Simulation summary

A neutral B interstitial in Ag5Pb2O6 (P-31m) (26-atom cell, from the pure elements) was studied in r²SCAN, where its ΔEf equals -3.5 eV. CdZn3Te4 (R3m) was studied in PBEsol+D3, where its theoretical energy band gap equals 0.9 eV. Within r²SCAN, cubic titanium germanide Ti3Ge (Pm-3n, #223) is found to have a density of states within about 0.4 eV of the Fermi energy of 1.333 states/eV per atom. A (100) film of HfPd2Cu intermetallic (~8 Å thick ({110} of the parent tetragonal lattice), outermost Cu replaced by Li) was studied in PBEsol, where its average nearest-neighbor distance ⟨dNN⟩ equals 2.731 Å, its vertical height h between the lowest and highest atoms equals 7.243 Å and its substituent–host NN distance in the slab equals 2.921 Å. Within GW (G0W0 from r2SCAN), orthorhombic zirconium tin sulfide ZrSnS4 (Pmc21, #26) is found to have a theoretical minimum direct band gap of 1.887 eV. Within HSE06, the (100) surface of Co2Ge3O8 (C2/m) (9.5 Å film) is found to have a conduction band minimum below the vacuum level of 2.3 eV. A neutral La-on-Ni antisite (site 2 of 3) in La2Ni4GeSi3 (P-4m2) (30-atom cell) was studied in r²SCAN, where its density of states within about 0.4 eV of the Fermi energy equals 0.500 states/eV per atom. rhombohedral FeCo4Ni3 intermetallic (R3m, #160) was studied in MACE-MPA-0 (machine-learned potential), where its atomic volume equals 11 Å^3/atom.